Compound, Symmetry, Theory, Electrons' distance to the next band at their edge [eV], "Holes' least distance to the next band, among the states near their edge [eV]", Hole mass in the lightest direction [mₑ], Hole mass in the heaviest direction [mₑ], Distance from the holes' edge to the other spin's [eV], Holes' distance to the next band at their edge [eV]
BaReN3, C2/c, r2SCAN, 0.23, 0.00, 3.91, 10.76, 0.00, 0.08
Sr4Bi2O, I4mm, r²SCAN+rVV10, 0.32, 0.00, 0.28, 1.77, 0.00, 0.00